With MACE-MPA-0 (machine-learned potential), we obtain for SrPbHfNbO$_{6}$ in P4/nmm, tetragonal a volume of 14 A^3/atom.

Calculations on In$_{2}$AlN$_{2}$As in P3m1, trigonal (on the lattice of In2AlN2P) with sX-LDA yield a calculated band gap of 0.0 eV.